Computed values

Ba₂CaUO₆ (P2₁/c, monoclinic) by TASK -> theoretical difference between the minimum direct gap and the fundamental gap with the TASK functional 0.00 eV
Ag₂GaBO₄ (I4̄, tetragonal) by TASK -> theoretical difference between the minimum direct gap and the fundamental gap with the TASK functional 0.34 eV
SrMg2N2 (P-3m1) by TASK -> theoretical difference between the minimum direct gap and the fundamental gap with the TASK functional 0.30 eV
CdSiN₂ (Pna2₁, orthorhombic) by TASK -> theoretical difference between the minimum direct gap and the fundamental gap with the TASK functional 0.52 eV
Sr₃Ga₃Ge₂TaO₁₄ (P321, trigonal) by TASK -> theoretical difference between the minimum direct gap and the fundamental gap with the TASK functional 0.07 eV
scheelite-type BaWO₄ by TASK -> theoretical difference between the minimum direct gap and the fundamental gap with the TASK functional 0.00 eV
InB₃O₆ (C2, monoclinic) by TASK -> theoretical difference between the minimum direct gap and the fundamental gap with the TASK functional 0.25 eV
YAlTeO₆ (P3̄1c, trigonal) by TASK -> theoretical difference between the minimum direct gap and the fundamental gap with the TASK functional 0.10 eV
CaTaO₂N (Pmc2₁, orthorhombic) by TASK -> theoretical difference between the minimum direct gap and the fundamental gap with the TASK functional 0.04 eV
InGaO2 (Pbca) by TASK -> theoretical difference between the minimum direct gap and the fundamental gap with the TASK functional 0.24 eV
YSc₃O₆ (P2₁/m, monoclinic) by TASK -> theoretical difference between the minimum direct gap and the fundamental gap with the TASK functional 0.00 eV
MgZn3Te4 (I-42m) by TASK -> theoretical difference between the minimum direct gap and the fundamental gap with the TASK functional 0.00 eV